First-principles data

When a Pb-for-In substitution in ordered In$_{0.5}$Ga$_{0.5}$Se (space group No. 51) (1 in 8) is calculated with HSE06+D3(BJ) (remark: doubtful), the total magnetic moment per cell is 0.500 Bohr magnetons and the maximum local spin moment is 0.068 Bohr magnetons.